ordered Sc$_{0.5}$In$_{0.5}$N (P3m1, trigonal), -3% (0001) biaxial strain by PBEsol -> single-crystal elastic constant C33 225.9 GPa, single-crystal elastic constant C44 34.67 GPa, E$_{strained}$ − E$_{unstrained}$ 19.23 meV per atom, mean in-plane stress σ$_{∥}$ (positive = tensile) -7.200 GPa, VRH Poisson's ratio 0.372, polycrystalline P-wave velocity 6.394 km/s
KLuS$_{2}$ (R$\bar{3}$m, rhombohedral) by PBEsol -> single-crystal elastic constant C33 85.10 GPa, single-crystal elastic constant C44 30.84 GPa, VRH Poisson's ratio 0.231, polycrystalline P-wave velocity 4.380 km/s, transverse acoustic velocity v$_{T}$ in polycrystalline form 2.592 km/s, Debye temperature from elastic constants 296.3 K